- SrMgPtGa2 in Imm2: DFT (r2SCAN) electronic density of states near the Fermi level (within about 0.2 eV) 0.509 states/eV per atom
- LaAu3Ge in Cm: hybrid DFT (HSE06) electronic density of states near the Fermi level (within about 0.2 eV) 0.363 states/eV per atom
- MgMnRhPt, (110) film, about 9 Å thick, with Cd for the outermost Mg: MGGAC electronic density of states near the Fermi level (within about 0.2 eV) 0.430 states/eV per atom, spin polarization P close to the Fermi level -14.84 %, maximum site-projected spin moment 4.187 μB
- BaSrPtSi in R3m: DFT (r2SCAN) electronic density of states near the Fermi level (within about 0.2 eV) 0.769 states/eV per atom, average Fermi velocity 2.945 10⁵ m/s
- Fe₂C, (010) film, about 10 Å thick, with Mn for the outermost Fe: hybrid DFT (HSE06) electronic density of states near the Fermi level (within about 0.2 eV) 0.156 states/eV per atom, spin polarization P close to the Fermi level -7.11 %, maximum site-projected spin moment 3.853 μB
- Y₂NiIn in P4/mmm, (110) facet, 4.8 Å film: MGGAC electronic density of states near the Fermi level (within about 0.2 eV) 0.730 states/eV per atom
- TiTaMo₂ in Cmcm, (001) facet, 4.5 Å film: DFT-PBEsol electronic density of states near the Fermi level (within about 0.2 eV) 1.448 states/eV per atom
- SrYPt₂P₂ in P3̄m1: WC electronic density of states near the Fermi level (within about 0.2 eV) 0.238 states/eV per atom
- AgSn in I4/m, (101) facet, 8.9 Å film: hybrid DFT (HSE06) electronic density of states near the Fermi level (within about 0.2 eV) 0.320 states/eV per atom
- Sc₃Zr₂Co₂, (001) film, about 15 Å thick (on the ordered crystal's own axes), with Lu for the outermost Sc: MS-PBEl electronic density of states near the Fermi level (within about 0.2 eV) 1.243 states/eV per atom
- ZrTaAlC in P63mc, (10-10) surface, 5.5 Å film: DFT (r2SCAN) electronic density of states near the Fermi level (within about 0.2 eV) 0.603 states/eV per atom
- Y2HfGa2 in P4/mbm, (100) surface, 7.3 Å film: DFT-PBEsol electronic density of states near the Fermi level (within about 0.2 eV) 1.183 states/eV per atom
- MoAlN₂ in P3m1, (112̄0) facet, 9.0 Å film: hybrid DFT (HSE06) electronic density of states near the Fermi level (within about 0.2 eV) 0.202 states/eV per atom
- Y₃Ag₂In in P4/mmm, (110) facet, 5.1 Å film: r2SCAN+SOC electronic density of states near the Fermi level (within about 0.2 eV) 1.315 states/eV per atom
- NbSn₂S₆ in P3̄1m: HSE06+D3(BJ) electronic density of states near the Fermi level (within about 0.2 eV) 0.183 states/eV per atom
- LaPd₂SbP in P4/nmm, (100) facet, 8.9 Å film: DFT (LDA) electronic density of states near the Fermi level (within about 0.2 eV) 0.537 states/eV per atom
- Sc2Ir3Zn in P-3m1, (10-10) surface, 11.5 Å film: DFT (r2SCAN) electronic density of states near the Fermi level (within about 0.2 eV) 0.478 states/eV per atom
- MoCS in Cmc2₁, (010) facet, 20.2 Å film: DFT (r2SCAN) electronic density of states near the Fermi level (within about 0.2 eV) 0.396 states/eV per atom
- PtCu₄ in I4/mmm, (101) facet, 10.8 Å film: BEEF-vdW electronic density of states near the Fermi level (within about 0.2 eV) 0.361 states/eV per atom
- ordered InP₀.₅Sb₀.₅ in P3̄m1, (101̄0) facet, 3.4 Å film: DFT (r2SCAN) (remark: doubtful) electronic density of states near the Fermi level (within about 0.2 eV) 0.320 states/eV per atom
- ZrPd₂In in P4/mmm, (110) facet, 4.8 Å film: vdW-DF3-opt2 electronic density of states near the Fermi level (within about 0.2 eV) 0.901 states/eV per atom
- Sc₂HfNiCu₂Al₃ in Amm2, (010) facet, 12.0 Å film: HISS electronic density of states near the Fermi level (within about 0.2 eV) 0.421 states/eV per atom
- W₂Co in I4/mcm, (101) facet, 9.2 Å film: DFT-PBEsol electronic density of states near the Fermi level (within about 0.2 eV) 1.057 states/eV per atom
- CeCu2Si2 in I4/mmm, (100) surface, 8.1 Å film: DFT-PBEsol electronic density of states near the Fermi level (within about 0.2 eV) 2.374 states/eV per atom
- CaCuAs in I4₁md: DFT-PBEsol electronic density of states near the Fermi level (within about 0.2 eV) 0.306 states/eV per atom, modulus of rigidity (Hill average) 38.67 GPa, Hill-averaged Young's modulus 98.64 GPa, elastic stiffness c11 121.7 GPa, elastic stiffness c12 35.02 GPa, elastic stiffness c13 47.08 GPa
- Y₄Ir₂Pd in R3̄m, (101̄1) facet, 12.3 Å film: r2SCAN+D3(BJ)-ATM electronic density of states near the Fermi level (within about 0.2 eV) 0.680 states/eV per atom
- DyCuAl in P6̄2m, (101̄0) facet, 6.0 Å film: DFT-PBEsol (remark: doubtful) electronic density of states near the Fermi level (within about 0.2 eV) 2.875 states/eV per atom, spin polarization P close to the Fermi level -28.00 %, maximum site-projected spin moment 4.701 μB
- HfTaAu in P4/nmm, (100) facet, 6.9 Å film: DFT-PBEsol electronic density of states near the Fermi level (within about 0.2 eV) 1.075 states/eV per atom
- TiNbSi₄ in F222, (110) facet, 6.2 Å film: DFT-PBEsol electronic density of states near the Fermi level (within about 0.2 eV) 0.643 states/eV per atom
- CoAu2Zn5 in I4/mmm, (100) surface, 7.9 Å film: hybrid DFT (HSE06) electronic density of states near the Fermi level (within about 0.2 eV) 0.250 states/eV per atom
- Ba₂Sr₃Ca₄ in C2/m, (001) facet, 8.6 Å film: hybrid DFT (HSE06) electronic density of states near the Fermi level (within about 0.2 eV) 1.201 states/eV per atom
- TiV3 in P4/nmm, (100) surface, 8.9 Å film: DFT-PBEsol electronic density of states near the Fermi level (within about 0.2 eV) 1.290 states/eV per atom